Calculated properties

Compound, Symmetry, System, Theory, Result
Sr4CuSbTe3, "P63/mmc, hexagonal", -, DD-r2SCANH with spin-orbit coupling, computed energy gap 1.27 eV
vanadium pentoxide (V2O5), "C2/m, monoclinic", (001) surface, r2SCAN+rVV10, E_ads(H) on an anion -0.53 eV